Calculated properties

K4Pa3TaN8 in R-3m was studied in r²SCAN, where its basal-plane hole effective mass equals 0.62 m_e and its hole effective mass along the c axis equals 3.9 m_e.
Within r2SCAN+U+rVV10, CdVBr4 in C2/m is found to have an in-plane electron effective mass of 0.34 m_e, a m_e* (DOS) of 0.37 m_e, a N_C (300 K) of 5.7e+18 cm^-3, an E(next same-spin CB) − E(lowest CB) of 0.85 eV, an effective mass of holes of 14 m_e and an in-plane hole mass of 11 m_e.
Rb2GeF6 in P6_3mc was studied in r²SCAN, where its 2p orbital population per F atom (occupied states) equals 5.6 and its DOS-weighted average of E − E_VBM over occupied F 2p states equals -1.22 eV.
Within r²SCAN, MgHf4Pd15 in P4/mmm is found to have a formation energy per atom of -0.82 eV atom⁻¹.
NdNiB5O10 in P2_1/c was studied in r2SCAN+U, where its elastic modulus c11 equals 234 GPa, its elastic modulus c12 equals 109 GPa, its elastic modulus c13 equals 136 GPa, its elastic modulus c22 equals 283 GPa, its elastic modulus c23 equals 125 GPa and its elastic modulus c33 equals 279 GPa.
CsBa2CoO4 in Cmcm was studied in r2SCAN+U, where its m_h* along a equals 2.2 m_e, its hole effective mass along the c axis equals 9.6 m_e and its hole effective mass along b equals 45 m_e.
RhPdCuZn in F-43m was studied in r²SCAN, where its mean atoms-in-molecules (AIM) basin volume for Rh equals 16.1 Å^3, its mean atoms-in-molecules (AIM) basin volume for Pd equals 15.7 Å^3, its mean atoms-in-molecules (AIM) basin volume for Cu equals 10.8 Å^3 and its mean atoms-in-molecules (AIM) basin volume for Zn equals 10.6 Å^3.
Sr3BiN in P6_3/mmc was studied in r2SCAN+rVV10, where its cell volume per atom equals 29.1 Å³/atom.
Within HSE06, SrAg3S3 in R-3 is found to have a computed E_gap of 0.00 eV.
Within r²SCAN, Mg3InSn2 in Cmmm is found to have a Fermi-level DOS projected onto In 5s orbitals (per eV per In atom) of 0.12, a Fermi-level DOS projected onto In 5p orbitals (per eV per In atom) of 0.42, a Fermi-level DOS projected onto Sn 5s orbitals (per eV per Sn atom) of 0.077 and a Fermi-level DOS projected onto Sn 5p orbitals (per eV per Sn atom) of 0.48.
Within r²SCAN, Ti2TaPd8 in C2/m is found to have an interband contribution to ε_2 at 0.5 eV of 53, an interband contribution to ε_2 at 0.75 eV of 48, an interband contribution to ε_2 at 1 eV of 34, an interband contribution to ε_2 at 1.25 eV of 28, an interband contribution to ε_2 at 1.5 eV of 26 and an interband contribution to ε_2 at 2 eV of 28.
Rb2Sr(SeO3)2 in R-3m was studied in HSE06, where its computed E_gap equals 5.72 eV.